DFT results

## clean Cu2O(111) slab, surface Cu atom (bonded to O; 1.0 Å below the adsorbate-free surface's top heavy atom; one of 3 alike) beside reacted SiH2(NHtBu)2 (split into C8H21N2Si (on Cu and O) and OH (with O from the slab, with no bond to the surface)), coverage 0.81 per nm²
PBEsol ΔSCF on r²SCAN+rVV10 geometries results
remark: its lab check passed, but had no case like this; another termination may be more stable; the surface is metastable, as it has a lower form; includes a rearrangement of the slab; other products may be lower; less sure for a transition metal in a compound
Cu 2p3/2 binding energy shift relative to the substrate peak: 0.11 eV